Computed values

non-crystalline SiO2 with 4.1 surface OH per nm², reaction O-SiCl3* + H2O → O-SiCl2(OH)* + HCl (co-reactant's ligand exchange; following O-H* + SiCl4 → O-SiCl3* + HCl; the grafted Si is bonded to one O of the surface), A = 1.45 nm² per surface cell
functional: transition-state theory on r2SCAN+rVV10
remark: this method missed its lab check on barriers; a higher saddle may lie on the way; one patch of a glass that a learned potential made
log10 of the rate of crossing the barrier in s⁻¹ (from the gas at 1 Torr, per free site, 100 °C): -0.9
log10 of the rate of crossing the barrier in s⁻¹ (from the gas at 1 Torr, per free site, 200 °C): -0.6
log10 of the rate of crossing the barrier in s⁻¹ (from the gas at 1 Torr, per free site, 300 °C): -0.3
log10 of the rate of crossing the barrier in s⁻¹ (from the gas at 1 Torr, per free site, 400 °C): -0.2
log10 of the rate constant of crossing the barrier in s⁻¹ (from the adsorbed state, 100 °C): 2.3
log10 of the rate constant of crossing the barrier in s⁻¹ (from the adsorbed state, 200 °C): 3.9

Si(111) with one H on each top Si atom, etch step (*Si)3SiH + MeOH(g) → (*Si)3Si(OCH3) + H2(g) (MeOH replacing H), surface area of 1.15 nm² per cell
functional: transition-state theory on ωB97M-V//r2SCAN+rVV10
remark: r2SCAN+rVV10 missed its lab check on barriers
log10 of the rate of crossing the barrier in s⁻¹ (from the gas at 1 Torr, per free site, 25 °C): -21.4
log10 of the rate of crossing the barrier in s⁻¹ (from the gas at 1 Torr, per free site, 250 °C): -11.6
log10 of the rate of crossing the barrier in s⁻¹ (from the gas at 1 Torr, per free site, 600 °C): -6.2
log10 of the rate constant of crossing the barrier in s⁻¹ (from the adsorbed state, 25 °C): -14.1
log10 of the rate constant of crossing the barrier in s⁻¹ (from the adsorbed state, 250 °C): -3.2

H-terminated Ge(110) (one H per surface Ge atom), etch step (*Ge)(*GeH)2GeH + H2O(g) → (*Ge)(*GeH)2Ge(OH) + H2(g) (H2O replacing H), simulation cell of 1.36 nm²
functional: transition-state theory on r2SCAN+rVV10
remark: this method missed its lab check on barriers
log10 of the rate of crossing the barrier in s⁻¹ (from the gas at 1 Torr, per free site, 25 °C): -23.3
log10 of the rate of crossing the barrier in s⁻¹ (from the gas at 1 Torr, per free site, 250 °C): -12.2
log10 of the rate of crossing the barrier in s⁻¹ (from the gas at 1 Torr, per free site, 600 °C): -6.2
log10 of the rate constant of crossing the barrier in s⁻¹ (from the adsorbed state, 25 °C): -17.2

otherwise H-passivated Si(001)-2×1 surface, reaction SiH2Cl2(g) → SiHCl2* + H* (dissociative adsorption; SiHCl2 goes to the Ge atom and H to the Si atom) at the two atoms of one dimer (bare Si and bare Ge), A = 2.36 nm² per surface cell
functional: transition-state theory on r2SCAN+rVV10
remark: this method missed its lab check on barriers
log10 of the rate of crossing the barrier in s⁻¹ (from the gas at 1 Torr, per free site, 400 °C): 2.3
log10 of the rate of crossing the barrier in s⁻¹ (from the gas at 1 Torr, per free site, 600 °C): 2.1
log10 of the rate of crossing the barrier in s⁻¹ (from the gas at 1 Torr, per free site, 800 °C): 2.0
log10 of the rate of crossing the barrier in s⁻¹ (from the gas at 1 Torr, per free site, 1000 °C): 2.0
log10 of the rate constant of crossing the barrier in s⁻¹ (from the adsorbed state, 400 °C): 10.8
log10 of the rate constant of crossing the barrier in s⁻¹ (from the adsorbed state, 600 °C): 11.1

stepped (000-1) surface of 4H-SiC (bilayer step height), all other surface sites capped by H, reaction NH3(g) → NH2* + H* (dissociative adsorption; NH2 goes to the Si atom and H to the C atom) at an atom of a step's edge and a top atom bonded to it (bare Si and bare C), A = 2.62 nm² per surface cell
functional: transition-state theory on rev-vdW-DF2//r2SCAN+rVV10
remark: r2SCAN+rVV10 missed its lab check on barriers
log10 of the rate of crossing the barrier in s⁻¹ (from the gas at 1 Torr, per free site, 1350 °C): 4.6
log10 of the rate of crossing the barrier in s⁻¹ (from the gas at 1 Torr, per free site, 1600 °C): 4.4
log10 of the rate constant of crossing the barrier in s⁻¹ (from the adsorbed state, 1100 °C): 11.5
log10 of the rate constant of crossing the barrier in s⁻¹ (from the adsorbed state, 1350 °C): 11.7
log10 of the rate constant of crossing the barrier in s⁻¹ (from the adsorbed state, 1600 °C): 11.9

β-Si3N4(0001) surface with 6.0 NH2 groups and 6.0 NH groups per nm², etch step (*N)SiF3 + H2(g) → *NH + SiHF3(g) (H2 breaking the last Si-N back bond; once the site has reacted with 2 HF; the site also has a dative bond), simulation cell of 1.50 nm²
functional: transition-state theory on HSE06-D3(BJ)//r2SCAN+rVV10 with a CCSD(T) cluster correction
remark: r2SCAN+rVV10 missed its lab check on barriers; the reference surface relaxed to a lower form
log10 of the rate of crossing the barrier in s⁻¹ (from the gas at 1 Torr, per free site, 25 °C): -32.1
log10 of the rate of crossing the barrier in s⁻¹ (from the gas at 1 Torr, per free site, 250 °C): -16.9
log10 of the rate of crossing the barrier in s⁻¹ (from the gas at 1 Torr, per free site, 600 °C): -8.8